First-principles data

Q: What does transition-state theory on optB88-vdW//r2SCAN+rVV10 give for the reaction [C4H9S]* + Y(MeCp)3 → MeCp* + [C4H9S]Y(MeCp)2 (Y(MeCp)3 = tris(methylcyclopentadienyl)yttrium) at a full inhibitor layer of butanethiol (bound by BuSH + OH* → C4H9S* + H2O; 3.3 per nm²) on OH-terminated amorphous HfO$_{2}$ (6.7 OH nm⁻²) (1.19 nm² slab cell, gas phase at 10 Pa) (remark: not checked against measurements; from a constrained structure, not a true saddle; in the adsorbed product the ligand only bridges to the surface; one patch of a glass that a learned potential made; with estimated vibrations)?
A: The log10(k_−1/s⁻¹) for the reverse step at 250 °C is 6.3.

Task: estimate the r2SCAN+rVV10 result for H2 adsorbed on a full inhibitor layer of pyrrole (bound by pyrrole → C4H4N* + ½ H2; 4.7 per nm²) on bare W(110) surface (lateral cell area: 1.48 nm²).
Answer: closest approach of the molecule's H to any surface W atom 1.84 Å, increase in d(H-H) over its gas-phase value for the adsorbed molecule's most stretched H-H bond 18 % and net Bader charge of the adsorbed molecule -0.13 e

Q: What does r2SCAN+rVV10 give for the reaction Hf(MeCp)2Me2 → Hf(MeCp)Me2* + MeCp* (Hf(MeCp)2Me2 = dimethylbis(methylcyclopentadienyl)hafnium) on pristine (100) surface of TiN (lateral cell area: 1.78 nm²)?
A: The smallest of the 5 scissile hafnium–carbon bond distances at the transition state is 2.38 Å, the longest hafnium–carbon distance in the transition state among the 5 such bonds broken in the reaction is 3.47 Å and the lower bound on ν$_{imag}$ of the transition state is 51 cm-1.

Task: estimate the transition-state theory on optB88-vdW//r2SCAN+rVV10 result for HfCl4 adsorbed on a full inhibitor layer of 1,3-diisopropylimidazol-2-ylidene (bound by IiPr → IiPr*; 1.3 per nm²) on bare Cu(111) (1.48 nm² cell, gas at 10 Pa) (remark: not checked against measurements; it binds more strongly between the inhibitors; rates may be too high at low temperature; with estimated vibrations).
Answer: log10 of the equilibrium fractional coverage by the intact molecule at 250 °C, ignoring reactions -6.9

Q: What does transition-state theory on optB88-vdW//r2SCAN+rVV10 give for the reaction O-H* + Co(iPr-amd)2 → O-Co(iPr-amd)* + HiPr-amd (Co(iPr-amd)2 = bis(N,N'-diisopropylacetamidinato)cobalt) at a full inhibitor layer of (dimethylamino)trimethylsilane (bound by SiMe3(NMe2) + H* → SiC3H9* + C2H7N; 2.8 per nm²) on OH-terminated amorphous SiO$_{2}$ (4.1 OH nm⁻²) (1.45 nm² slab cell, gas phase at 10 Pa) (remark: not checked against measurements; a higher saddle may lie on the way; from a constrained structure, not a true saddle; one patch of a glass that a learned potential made; the slab has a lower form; the true top may be higher; with estimated vibrations)?
A: The log10 of the net turnover frequency in s⁻¹ at 150 °C, neglecting competing reactions is -25.1, the log10 of the net turnover frequency in s⁻¹ at 250 °C, neglecting competing reactions is -21.7 and the log10 of the net turnover frequency in s⁻¹ at 350 °C, neglecting competing reactions is -19.2.

Q: What does rev-vdW-DF2//r2SCAN+rVV10 give for the reaction HfCl4 → HfCl3* + Cl* at a full inhibitor layer of (dimethylamino)trimethylsilane (bound by SiMe3(NMe2) → SiC5H14N* + ½ H2; 2.2 per nm²), less one molecule per cell, on bare Ru(10$\bar{1}$0) surface (lateral cell area: 0.92 nm²) (remark: not checked against measurements; its electronic state is in doubt; r2SCAN+rVV10's magnetism here may be an artefact)?
A: The transition-state level, with the zero of energy at the separated reactants is -3.02 eV, the activation barrier from the adsorbed state is 0.21 eV, the TS energy on the inhibited surface relative to that on the uninhibited surface, each at its best site is 0.68 eV and the ΔE, separated reactants → adsorbed products is -3.26 eV.

Q: What does r2SCAN+rVV10 give for the reaction [C6H13S]* + Mo(CO)6 → [C6H13S]Mo(CO)5* + CO at a full inhibitor layer of hexanethiol (bound by HexSH → C6H13S* + ½ H2; 5.9 per nm²) on bare Mo(110) surface (lateral cell area: 1.54 nm²) (remark: not checked against measurements; the top may be a constrained point on the way into the layer)?
A: The transition-state level, with the zero of energy at the separated reactants is 5.48 eV.